DFT results

cubic Ba$_3$Bi$_4$O$_{12}$ (Im$\bar{3}$m) / r2SCAN / B$_0$ 122 GPa